DFT results

Within r2SCAN+rVV10, the band of the Ru-O stretch of O bonded to Mo and Ru (one mode per cell) at the reacting site after the step MoOCl4 → MoOCl3* + Cl* on Ru(0001) (clean) (1.0 nm² cell) (remark: not checked against measurements; the product may have lower forms) is found to have an infrared intensity per cell for polarization perpendicular to the surface of 1.7 km/mol. Within r2SCAN, substitutional Al on the Ga site neighboring substitutional Hf on the In site in monoclinic InGaZnO4 (IGZO) (P2/m) (Ga and Zn ordered in rows, charge +1, on the In site with 6 O at 2.17 to 2.23 Å) is found to have a net atomic charge from Bader analysis for one O atom 1.2 Å from the center of the defect of -1.41 e, a net atomic charge from Bader analysis for one O atom 1.3 Å from the center of the defect of -1.45 e, an O Bader charge (mean of 2 atoms, 2.7 Å from defect centre) of -1.30 e, an O Bader charge (mean of 2 atoms, 2.8 Å from defect centre) of -1.43 e, a Zn Bader charge (mean of 2 atoms, 2.9 Å from defect centre) of 1.34 e and an O Bader charge (mean of 2 atoms, 3.0 Å from defect centre) of -1.31 e. Substitutional Rh on the Si site in 4H-silicon carbide (P63mc) (on the hexagonal site of Si, net spin 0 μB at charge +1 and 1 μB at charge 0) was studied in HISS, where its generalized coordinate change ΔQ, charge states +1/0 equals 0.76 amu^½ Å and its maximum displacement of any atom between the q = +1 and q = 0 geometries equals 0.11 Å. Y,Ga-codoped t-Hf0.5Zr0.5O2 (P42/nmc) with 6.25% Y and 6.25% Ga on the cation sublattice and 3.12% of O sites vacant for charge compensation (stress-free, one quasi-random Hf14Zr14Y2Ga2O62 cell) was studied in r2SCAN+rVV10 (remark: not checked against measurements; the tetragonal cell is distorted, and is tetragonal only on average; the cell is held, and may deform if free), where its ε_∞ (mean) equals 4.78. Within r2SCAN + one-dimensional multiphonon theory with HSE06 coupling, substitutional Zn on the Si site in low quartz (silica) (net spin 0 μB at charge 0 and 1 μB at charge -1) (remark: the spin is unsure; a lower electronic state was found; one vibration describes it poorly; from an extrapolated curve; near or past the s-wave limit, so it only shows fast capture; such values missed their lab check badly, and real capture can be far faster) is found to have an electron capture cross section by direct multiphonon emission at 300 K for the defect in charge state 0 of 7.7e-14 cm². MoH2 adsorbed on Si-terminated tetragonal MoSi2(112) was studied in r2SCAN+rVV10//rev-vdW-DF2 (remark: the same calculation in rev-vdW-DF2 missed its lab check), where its reaction energy for formation from Mo(s) and H2(g) equals -0.46 eV. Within r2SCAN+rVV10, SiMe3Cl adsorbed on bare TiN(111), ending in Ti (coverage 1.08 per nm², reacted: split into SiC2H4 (on Ti), 3 × H (on Ti), CH2 (on Ti) and Cl (on Ti), 1 Si-C, 1 Si-Cl and 3 C-H bonds opened) (remark: this method missed its lab check; the slab's magnetism is unchecked; the slab's magnetism is probably much exaggerated; other products may be lower) is found to have an energy of reactive adsorption from the gas phase, negative for exothermic adsorption of -8.59 eV. the intermediate in the aqueous cleavage of the Si-O bond of Si(OH)2-O in the ring Si(OH)2O(Si(OH)2O)2 (a cluster model of strained SiO2) by F⁻ (3 further explicit waters, etchant at 1 mol/L, associative path; at this point: adduct) was studied in ωB97M-V/SMD//B3LYP-D4, where its Wiberg bond index of the Si–O bond to the leaving group equals 0.65, its IAO net charge q(Si) of the central atom equals 1.91 e, its IAO atomic charge on the departing O atom equals -1.03 e and its Si–F Wiberg index for the newly created bond equals 0.48. Within ωB97M-V//PBE0-D3(BJ), gaseous NBr2 is found to have a spin multiplicity of the ground state of 2. Within r2SCAN+rVV10, a 3-atom Rh cluster on Mo(110), with half a layer of O in threefold hollows (2×1) (lowest form found, including any reaction with the surface) (remark: this method missed its lab check; it reacts with the surface, and a lower structure may well be missing) is found to have an average adatom–adatom binding energy per atom of the cluster, isolated-adatom reference (positive = attractive) of 0.63 eV, an E_form per atom (vs. bulk metal) of 0.39 eV and a cluster binding energy per atom with respect to atoms in vacuum (> 0 if bound) of 5.39 eV. the cleavage of the Si–N bond of the silicon nitride cluster model Si(NH2)3-NHSiF3 by HF in aqueous solution (3 further explicit waters, etchant at 1 mol/L, associative path) was studied in ωB97M-V/SMD//B3LYP-D4 (remark: this method missed its lab check), where its Gibbs free energy of the reactant complex relative to the separated reactants at 25 °C equals 8.7 kJ/mol, its activation free energy from the separated reactants to the first transition state (Si–F bond formation) at 25 °C equals 17.5 kJ/mol, its Gibbs free energy at 25 °C of adduct intermediate Int1 referenced to the infinitely separated reactants equals -55.2 kJ/mol, its G(INT2, adduct) − G(separated reactants) at 25 °C equals -13.1 kJ/mol, its G_rel of TS3 (Si–O formation + H transfer, 25 °C, zero at isolated reactants) equals 31.7 kJ/mol and its Gibbs free energy change for forming the third intermediate (adduct) from the isolated reactants at 25 °C equals -62.5 kJ/mol. Rh(acac)(cod) adsorbed on Rh(111) precovered with 5.7 NH per nm² (1.57 nm² cell, acac: acetylacetonate, cod: 1,5-cyclooctadiene) was studied in r2SCAN+rVV10//rev-vdW-DF2 (remark: the same calculation in rev-vdW-DF2 missed its lab check on clean surfaces; the slab's lower magnetic state isn't used; it binds differently on the clean surface), where its adsorption energy relative to that on the clean surface (positive = destabilized) equals 1.80 eV. Within ωB97M-V//PBE0-D3(BJ), the gas-phase reaction IrBr2 → IrBr + Br (remark: not checked against measurements; spin-orbit coupling is treated only roughly) is found to have a BDE at 298 K of 324.8 kJ/mol, a Gibbs free energy of reaction at 298 K and 1 bar of 285 kJ/mol, a Gibbs free energy of reaction at 500 K and 1 bar of 257 kJ/mol and a Gibbs free energy of reaction at 700 K and 1 bar of 228 kJ/mol. Within HSE06, substitutional Ge on the Ta site in B-tantalum pentoxide (remark: this charge state isn't settled) is found to have a nearest-neighbour distance d_NN of Ge (neighbour: O), charge -3 of 1.91 Å and a Ge displacement from the ideal lattice site, charge state -3 of 0.18 Å. Within rev-vdW-DF2, the decomposition of chemisorbed or physisorbed Al(C2H5)Cl2 to surface-bound Al(C2H5)Cl and Cl on Al/Co-terminated CoAl(110) (remark: the saddle is mainly another motion than the bond's breaking) is found to have a TS Al···Cl distance (bond cleavage) of 2.33 Å, an imaginary frequency of the transition state (magnitude, rigid slab) of 13 cm^-1, a net Bader charge of the adsorbate at the transition state of -0.11 e and a ZPE difference between transition state and initial state of -0.01 eV. Within RPBE on r2SCAN+rVV10 geometries, one Na atom on suspended single-layer 1H-MoSe2 containing one Mo vacancy (remark: the same calculation in r2SCAN+rVV10 missed its lab check) is found to have a −ΔE_ads at the most stable site, relative to the free atom of 2.04 eV, a transition-state energy relative to the isolated atom, for passage through the sheet of -1.08 eV, a most favourable site energy, adatom on the perfect sheet taken as zero of -1.50 eV and an energy of the penetration transition state referenced to the adatom on the pristine sheet of -0.54 eV.